Calculated properties

Calculations on C incorporated on the O sublattice neighboring Ti incorporated on the Hf sublattice in polar orthorhombic hafnium(IV) oxide [#29] (charge -1, spin 1/2, on the O site with 3 Hf at a mean 2.10 Å, about C1 symmetry, nucleus: O with 3 Hf at 2.08 to 2.18 Å and 1 Ti at 2.38 Å, 2.79 Å from the atom with the most spin) with DD-PBE0 on HSE06 geometries (remark: this charge is never the stable one; the electron may be partly the host's own) yield a ¹⁷O isotropic hyperfine coupling constant of -19.2 MHz, a uniaxial hyperfine constant b of the oxygen-17 nucleus (A∥ = a + 2b) of -4.44 MHz, an e²qQ/h for ¹⁷O of -1.45 MHz and a spin-up minus spin-down electron count in the atom's Voronoi cell of 0.033 electrons. With r2SCAN on HSE06 geometries, we obtain for Ga incorporated on the Si sublattice neighboring a K interstitial defect in α-quartz silicon(IV) oxide (charge +1, spin 1/2, about C1 symmetry, nucleus: O with 1 Si at 1.69 Å and 1 Ga at 1.93 Å, with the most spin) (remark: HSE06, which gave the structure, may spread the hole too far; in a test radical the isotropic part was over 25% off the all-electron value) a ¹⁷O isotropic hyperfine coupling constant of -76.0 MHz and a uniaxial hyperfine constant b of the oxygen-17 nucleus (A∥ = a + 2b) of -96.1 MHz. With DFT-HSE06, we obtain for La on Al's site next to Zn on Al's site in α-Al2O3 [R-3c] (charge 0, spin 1/2, about C1 symmetry, nucleus: O with 3 Al at 1.85 to 1.97 Å, with the most spin) a ¹⁷O isotropic hyperfine coupling constant of -64.6 MHz, a uniaxial hyperfine constant b of the oxygen-17 nucleus (A∥ = a + 2b) of -90.9 MHz, an e²qQ/h for ¹⁷O of -8.46 MHz, an asymmetry parameter η of 0.29, a spin-up minus spin-down electron count in the atom's Voronoi cell of 0.553 electrons and a spin-up minus spin-down s occupation in the atom's PAW sphere of 0.012 electrons. With PBEsol on HSE06 geometries, we obtain for Sb incorporated on the Hf sublattice in hafnium zirconate [#7] (polar orthorhombic phase, Hf and Zr in alternate (001) planes, charge 0, spin 1/2, about C1 symmetry, nucleus: O with 2 Zr at 2.11 to 2.23 Å, 1 Hf at 2.19 Å and 1 Sb at 2.33 Å, 2.33 Å from the atom with the most spin) (remark: this charge is never the stable one) a ¹⁷O isotropic hyperfine coupling constant of -38.6 MHz, a uniaxial hyperfine constant b of the oxygen-17 nucleus (A∥ = a + 2b) of -13.1 MHz, an e²qQ/h for ¹⁷O of -2.24 MHz and a spin-up minus spin-down electron count in the atom's Voronoi cell of 0.094 electrons. Calculations on Ge incorporated on the Y sublattice neighboring Ge incorporated on the Y sublattice in cubic yttrium sesquioxide [#206] (charge -1, spin 1/2, on the Y site with 6 O at a mean 2.28 Å and the Y site with 6 O at a mean 2.28 Å, about C1 symmetry, nucleus: O with 1 Ge at 1.87 Å and 3 Y at 2.36 to 2.45 Å, 1.87 Å from the atom with the most spin) with r2SCAN on HSE06 geometries (remark: this charge is never the stable one; in a test radical the isotropic part was over 25% off the all-electron value) yield a ¹⁷O isotropic hyperfine coupling constant of -75.8 MHz and a uniaxial hyperfine constant b of the oxygen-17 nucleus (A∥ = a + 2b) of -17.3 MHz. With DFT-HSE06, we obtain for Tc incorporated on the Ti sublattice in tetragonal strontium titanium trioxide (charge +2, spin 1/2, about C1 symmetry, nucleus: O with 1 Tc at 1.97 Å, 1 Ti at 1.98 Å and 2 Sr at 2.71 to 2.75 Å, 1.97 Å from the atom with the most spin) (remark: some of the distortion may be the host's own) a ¹⁷O isotropic hyperfine coupling constant of -2.73 MHz, a uniaxial hyperfine constant b of the oxygen-17 nucleus (A∥ = a + 2b) of -9.23 MHz, an e²qQ/h for ¹⁷O of -3.10 MHz, an asymmetry parameter η of 0.28, a spin-up minus spin-down electron count in the atom's Voronoi cell of 0.059 electrons and a spin-up minus spin-down s occupation in the atom's PAW sphere of 0.001 electrons. With r2SCAN on HSE06 geometries, we obtain for Nb incorporated on the Zr sublattice neighboring an O vacancy defect in monoclinic zirconium(IV) oxide (charge 0, spin 1/2, on the O site with 4 Zr at a mean 2.21 Å, about C1 symmetry, nucleus: O with 1 Nb at 2.17 Å and 3 Zr at 2.19 to 2.22 Å, 2.17 Å from the atom with the most spin) (remark: in a test radical the isotropic part was over 25% off the all-electron value) a ¹⁷O isotropic hyperfine coupling constant of -0.71 MHz and a uniaxial hyperfine constant b of the oxygen-17 nucleus (A∥ = a + 2b) of -2.68 MHz. With DD-PBE0 on HSE06 geometries, we obtain for Al incorporated on the Ga sublattice neighboring Fe incorporated on the Ga sublattice in β-gallium sesquioxide [#12] (charge +1, spin 2, on the Ga site with 6 O at a mean 2.00 Å and the Ga site with 6 O at a mean 2.00 Å, about C1 symmetry, nucleus: O with 1 Fe at 1.86 Å, 1 Ga at 1.90 Å and 1 Al at 1.99 Å, 1.86 Å from the atom with the most spin) (remark: the ground state is unsure) a ¹⁷O isotropic hyperfine coupling constant of -7.69 MHz, a uniaxial hyperfine constant b of the oxygen-17 nucleus (A∥ = a + 2b) of 3.50 MHz and a spin-up minus spin-down electron count in the atom's Voronoi cell of 0.039 electrons. With PBEsol on HSE06 geometries, we obtain for F incorporated on the O sublattice neighboring Ti incorporated on the Mg sublattice in magnesium monoxide (charge 0, spin 3/2, about Cs symmetry, nucleus: O with 6 Mg at 2.09 to 2.14 Å, 4.58 Å from the atom with the most spin, mean of 2 alike) a ¹⁷O isotropic hyperfine coupling constant of -4.69 MHz, a uniaxial hyperfine constant b of the oxygen-17 nucleus (A∥ = a + 2b) of -0.15 MHz, an e²qQ/h for ¹⁷O of 0.41 MHz and a spin-up minus spin-down electron count in the atom's Voronoi cell of 0.003 electrons. Calculations on Os incorporated on the Ti sublattice in rutile titanium(IV) oxide (charge +3, spin 1/2, about D2h symmetry, nucleus: O with 3 Ti at 1.85 to 2.00 Å, 4.61 Å from the atom with the most spin, mean of 4 alike) with DFT-HSE06 yield a ¹⁷O isotropic hyperfine coupling constant of -1.04 MHz, a uniaxial hyperfine constant b of the oxygen-17 nucleus (A∥ = a + 2b) of -0.55 MHz, an e²qQ/h for ¹⁷O of 1.70 MHz, an asymmetry parameter η of 0.88, a spin-up minus spin-down electron count in the atom's Voronoi cell of 0.002 electrons and a p-orbital spin population in the atom's PAW sphere of 0.002 electrons. Calculations on Co incorporated on the Sn sublattice in rutile tin(IV) oxide [#136] (charge 0, spin 1/2, about D2h symmetry, nucleus: O with 1 Co at 1.93 Å and 2 Sn at 2.08 to 2.09 Å, 1.93 Å from the atom with the most spin, mean of 4 alike) with r2SCAN on HSE06 geometries (remark: in a test radical the isotropic part was over 25% off the all-electron value) yield a ¹⁷O isotropic hyperfine coupling constant of -0.05 MHz and a uniaxial hyperfine constant b of the oxygen-17 nucleus (A∥ = a + 2b) of 5.48 MHz.